Simulation summary

1. α-cristobalite SiO₂(101) surface with 4.9 single silanol groups per nm², band of the Si-O stretch of OH bonded to Si (2 modes per cell) at the reacting site after the step O-MoCl4* + H2O → O-MoCl3(OH)* + HCl (earlier: MoCl5 binds at O-H and loses Cl as HCl), A_cell = 1.6 nm²: PBEsol (remark: not checked against measurements; the product may have lower forms) per-cell infrared absorption intensity for light polarized normal to the surface 19 km/mol
2. Ta₄N₅ (tantalum nitride) (space group I4/m, no. 87): r2SCAN bulk modulus from uniform scaling of the cell at fixed fractional coordinates 336 GPa
3. amorphous Ga-Zn oxide (Ga:Zn = 5:1), Ga atom (bonded to 4 O; 3.84 Å from the defect) at interstitial H (charge -1; as H on metal; nearest metals Ga at 1.6 Å, Ga at 2.1 Å, Ga at 2.5 Å, Ga at 3.0 Å and Ga at 3.7 Å): r2SCAN (remark: not checked against measurements; a learned potential made the glass; usually not the lowest form at this charge; includes a lasting rearrangement of the glass; without the cell's charged background, about 0.2 eV higher per unit of positive charge; with the core hole its sign may differ) initial-state chemical shift of the Ga 1s binding energy from its mean in the defect-free film -0.16 eV, initial-state contribution to the Ga 1s binding energy shift, referenced to the same atom with no defect present 0.02 eV
4. Au monomer on Pd(100): transition-state theory on r2SCAN+rVV10 with PBEsol's prefactor (remark: this method missed its lab check on barriers; the slab's magnetism may be an artefact) hopping rate per path in the easiest direction at 25 °C 13 s⁻¹, hopping rate per path in the easiest direction at 100 °C 2300 s⁻¹, hopping rate per path in the easiest direction at 250 °C 860000 s⁻¹, hopping rate per path in the easiest direction at 400 °C 2.3e+07 s⁻¹
5. a-Ga-Zn-O (cation ratio Ga:Zn = 1:5), O atom (neighbours Zn at 1.82 Å (which has 3 O), Zn at 2.00 Å (4 O), Zn at 2.06 Å (4 O), Zn at 2.16 Å (4 O); 2.46 Å from the defect) at an O vacancy (charge +2; the missing O was bonded to 4 Zn; nearest metals Zn at 2.1 Å, Zn at 2.3 Å, Zn at 2.3 Å, Zn at 2.4 Å and Zn at 2.9 Å), convolved with a 1 eV broadening function, energies calibrated on the observed peak of ZnO: r2SCAN with a full core hole (remark: such values missed their lab check; a learned potential made the glass) E_peak (O K-edge XAS, peak 5 of 5) 545.3 eV
6. otherwise uncovered AlAs(110), reaction AsH3(g) + Cl* → AsH2* + HCl(g) (exchange with a surface group; the molecule's H atom bonds to the surface group's Cl atom, and the rest of the molecule stays on the surface) at a surface Al atom, one As neighbour carrying H, 1.36 nm² slab cell: r2SCAN+rVV10 (remark: the saddle may be that of another motion; charges from the smooth valence density) q_Bader(reacting Al) at the TS 1.98 e, q_Bader(reacting Cl) at the TS -0.41 e, q_Bader(reacting As) at the TS -0.16 e, q_Bader(reacting H) at the TS 0.36 e
7. gas-phase formation of WH₂F₄ and HF from WHF₅ and H₂ by protonolysis: CCSD(T)//ωB97X-D3(BJ) (remark: the same calculation in ωB97M-V missed its lab check on transition metals' reaction enthalpies) enthalpy change of the reaction at 298 K 71.3 kJ mol⁻¹
8. interstitial Cl in amorphous In-Ga oxide (In:Ga = 1:5), mean over sites: HSE06 (relaxed in HSE06) + transition-state theory with r2SCAN prefactors (remark: a learned potential made the glass; not checked against measurements; a lower hop is often missed; one hop doesn't show how mobile it is) log10 of the lowest-barrier hop rate per second, charge -1, Cl moving to another site, at 100 °C -4.3, log10 of the lowest-barrier hop rate per second, charge -1, Cl moving to another site, at 250 °C 0.7, log10 of the lowest-barrier hop rate per second, charge -1, Cl moving to another site, at 400 °C 3.4
9. bare Al(111) surface, F atom (in F4Mo; bonded to Mo, and to Al of the surface; one of 3 alike) of reacted MoF6 (split into F4Mo (on Al) and 2 × F (on Al)), surface concentration Γ = 0.91 nm⁻²: r2SCAN ΔSCF on r2SCAN+rVV10 geometries (remark: its lab check passed, but had no case like this; other products may be lower) F 1s core-level binding energy relative to EF (calibrated against one experimental peak) 685.12 eV
10. a shorted capacitor of polar (Pca21) HfO2 (001) between Ti-ended TiN(111) electrodes, 8 cation planes thick, rock-salt TiN strained to fit the film, abrupt single-domain model, polarization counted from cubic fluorite, with 1 O removed for each outermost cation at its top interface, polarized toward the top interface, planes counted from the interface that the polarization points away from: r2SCAN+rVV10 (remark: not checked against measurements) layer-projected DOS at the Fermi energy, cation layer 7 0.13 per eV per cation, layer-projected DOS at the Fermi energy, cation layer 8 0.62 per eV per cation
11. monoclinic ZrO2 (space group P21/c), Ge on Zr's site next to Ge on Zr's site, charge -1, spin 1/2, about C1 symmetry, nucleus: Ge with 5 O at 1.85 to 1.97 Å, part of the defect, 4.15 Å from the atom with the most spin: r2SCAN on HSE06 geometries (remark: this charge is never the stable one) ⁷³Ge quadrupolar coupling constant -25.5 MHz, integrated spin magnetization in the atom's Voronoi volume 0.001 electrons
12. initially bare Mo(100), then modified (added F: 5.1 per nm²), recoil ejection of F from the surface, kick along the outward normal to the F atom, which has 2 F-Mo bonds to the surface and is outermost, 0.79 nm² cell at 0 K, one trajectory after a recoil of 6.045 eV: r2SCAN molecular dynamics (remark: the fragment may still share charge with the slab where its flight was stopped) peak retarding force on the recoiling fluorine atom 2.75 eV/Å, F height change z − z0 at the peak restoring force 0.63 angstrom, polar ejection angle θ as the F clears the surface 0 degrees, parallel kinetic energy E∥ of F on clearing the surface 0.00 eV, kinetic energy in the slab upon escape of the fluorine atom 0.09 eV, maximum atomic displacement in the slab as the F atom clears the surface 0.07 angstrom
13. hydroxylated ZnO(10-10) surface of wurtzite with 3.0 terminal OH, 3.0 bridging OH and 3.0 H₂O molecules per nm², N atom (in C4H13N2Si; bonded to 2 C and Si) of the adsorbed product of the step O-H* + SiH(NMe2)3 → O-SiH(NMe2)2* + HNMe2, surface concentration Γ = 0.75 nm⁻²: PBEsol ΔSCF on r2SCAN+rVV10 geometries (remark: its lab check passed, but had no case like this; the product may have lower forms) EB(N 1s) (adsorbate-free surface E_vac = 0, calibrated to one experimental line) 403.32 eV
14. a 3-atom Re cluster on Si(111), with one CH3 on each top Si atom, lowest heaped or upright form: r2SCAN+rVV10 minimum Re-Re interatomic distance in the cluster 2.13 angstrom, d_min to surface H 2.05 angstrom, overall charge state of the cluster from Bader charge analysis 0.02 e, Hirshfeld net spin population N↑ − N↓ of the cluster 1.0 μB, E_adh (vs. isolated cluster at its as-adsorbed geometry, positive if bound) 0.94 eV
15. trimolybdenum silicide (Mo₃Si) (space group Pm-3n, no. 223), La diffusion via vacancies, substitutional on the Mo site, paired with a Mo vacancy, chemical potentials limited by the elemental phases or spontaneous vacancy formation, competing compounds neglected: optB86b-vdW on r2SCAN geometries (remark: the same calculation in r2SCAN missed its lab check; diffusion in real samples may be far faster) diffusion activation energy at the equilibrium vacancy concentration under Mo-rich conditions 3.92 eV, diffusion activation energy at the equilibrium vacancy concentration under Si-rich conditions 3.51 eV
16. bare Co(0001), surface Co atom (bonded to 9 Co, and to O of the adsorbate; 0.3 Å above the adsorbate-free surface's top heavy atom) beside intact adsorbed N2O, coverage 1.19 per nm²: r2SCAN ΔSCF on r2SCAN+rVV10 geometries (remark: its calibration, in a metal, may not carry over; at best metastable, as a reacted form is lower; about the mean of a spin-split line) Co 2p3/2 core-level binding energy relative to EF (calibrated against one experimental peak) 778.45 eV